DFT results

formula	system	functional	remark	result
a free-standing (0001) film of 4 cation layers cut from hexagonal (P-3m1) La2O3	indexed on a 3.9 × 3.9 × 6.1 Å cell, 2×2 cell, with 5 H2O taken up on each face per 53 Å² cell	r2SCAN+rVV10	not checked against measurements; the film left that phase as it relaxed, and what it became depends on the search; the phase may yet survive in DFT; sensitive to the arrangement of H	vacuum-level difference ΔE_vac between the two sides (absolute value) 0.01 eV
freestanding (11-20)-oriented film of wurtzite ZnO (P63mc, 10 cation layers thick)	29 Å² surface cell, 1 H2O added to each of the top and bottom faces	r2SCAN+rVV10	not checked against measurements; sensitive to the arrangement of H	vacuum-level difference ΔE_vac between the two sides (absolute value) 0.00 eV; ionisation energy minus that of the adsorbate-free film (taken from the bulk valence band edge, mean of both sides) 0.09 eV
a free-standing (111) film of 5 cation layers cut from monoclinic (P21/c) HfO2	with 2 × (O replaced by NH) on each face per 49 Å² cell	r2SCAN on r2SCAN+rVV10 geometries	not checked against measurements; sensitive to the arrangement of H	vacuum-level difference ΔE_vac between the two sides (absolute value) 0.00 eV
free-standing (010) slab of monoclinic (P21/c) ZrO2 with 6 cation layers	27 Å² surface cell, 1 NH3 added to each of the top and bottom faces	r2SCAN on r2SCAN+rVV10 geometries	not checked against measurements; sensitive to the arrangement of H	vacuum-level difference ΔE_vac between the two sides (absolute value) 0.00 eV
antipolar Pbca Hf0.5Zr0.5O2 (010) slab in vacuum (6 cation layers)	indices based on a 10.0 × 5.2 × 5.1 Å unit cell, layered Hf/Zr ordering, 2 adsorbed H2O per face, 51 Å² surface cell	r2SCAN on r2SCAN+rVV10 geometries	not checked against measurements; sensitive to the arrangement of H	vacuum-level difference ΔE_vac between the two sides (absolute value) 0.26 eV
a free-standing (001) film of 6 cation layers cut from brookite (Pbca) TiO2	indexed on a 9.2 × 5.4 × 5.1 Å cell, with 5 HF taken up on each face per 50 Å² cell	PBEsol on r2SCAN+rVV10 geometries	not checked against measurements; some molecules are loosely bound and turn easily; sensitive to the arrangement of H	vacuum-level difference ΔE_vac between the two sides (absolute value) 0.00 eV
free-standing SnO2 in the rutile structure (P42/mnm, (100) slab, thickness = 6 cation layers)	2×1 supercell, 1 NH3 adsorbed on each surface per 30 Å² cell	r2SCAN+rVV10	not checked against measurements; sensitive to the arrangement of H	vacuum-level difference ΔE_vac between the two sides (absolute value) 0.00 eV; ionisation energy minus that of the adsorbate-free film (taken from the bulk valence band edge, mean of both sides) -2.07 eV
a free-standing (01-12) film of 8 cation layers cut from α (corundum, R-3c) Ga2O3	indexed on a 5.0 × 5.0 × 13.4 Å cell, with 1 H2O taken up on each face per 27 Å² cell	PBEsol on r2SCAN+rVV10 geometries	not checked against measurements; sensitive to the arrangement of H	vacuum-level difference ΔE_vac between the two sides (absolute value) 0.00 eV
a free-standing (001) film of 6 cation layers cut from θ (C2/m) Al2O3	indexed on a 11.8 × 2.9 × 5.6 Å cell, 2×1 cell, with 3 HF taken up on each face per 34 Å² cell	r2SCAN+rVV10	not checked against measurements; some molecules are loosely bound and turn easily; sensitive to the arrangement of H	vacuum-level difference ΔE_vac between the two sides (absolute value) 0.01 eV; ionisation energy minus that of the adsorbate-free film (taken from the bulk valence band edge, mean of both sides) 0.36 eV
freestanding (11-20)-oriented film of wurtzite GaN (P63mc, 10 cation layers thick)	29 Å² surface cell, 1 HF added to each of the top and bottom faces	LDA on r2SCAN+rVV10 geometries	not checked against measurements; sensitive to the arrangement of H	vacuum-level difference ΔE_vac between the two sides (absolute value) 0.00 eV